Calculated properties

| formula | case | method | remark | result |
|---|---|---|---|---|
| Si vacancy near the interface of HfO2/SiO2 on (110)-oriented Si | 6.5 Å into the Si from interface 1, upper (110) face of Si against SiO2, site bonded to 4 Si, E_F at the Si VBM, vs. Si | HISS | one site in one model; a nearby site is lower; a lower state of another sort isn't counted; not checked against measurements | formation energy for a defect charge of +2 3.85 eV; formation energy for a defect charge of +1 3.72 eV; formation energy for a defect charge of -1 5.06 eV |
| O vacancy holding one H in amorphous In-Si oxide (In:Si = 14:1) | averaged over sites, E_F = CBM, ½O2 and ½H2 references | r²SCAN | a learned potential made the glass; not checked against measurements | energy of formation for charge state +1 2.66 eV |